| Formula | Space group | Case | Theory | Remark | Result |
|---|---|---|---|---|---|
| AgInMgSe3 | Cm | - | DFT-r2SCAN | without LO-TO splitting | top optical phonon 295 cm⁻¹ |
| As4Ca3Pd | Immm | on the lattice of Sr3PdAs4 | DFT-r2SCAN | - | mean distance to the nearest neighbour 2.764 Å; mean distance from the Ca site to its first shell of neighbours 3.203 Å |
| NbAlN2 | P3m1 | - | DFT-HSE06 | - | density of states within about 0.2 eV of the Fermi level 0.359 states/eV per atom; mean Fermi velocity 3.624 10⁵ m/s |
| IrPtW2 | P4/mmm | - | DFT (LDA) | - | density of states within about 0.2 eV of the Fermi level 0.514 states/eV per atom; mean Fermi velocity 5.444 10⁵ m/s; shear modulus (Hill average) 205.2 GPa; Young's modulus (Hill average) 518.5 GPa; elastic constant C11 531.4 GPa; elastic constant C12 329.0 GPa |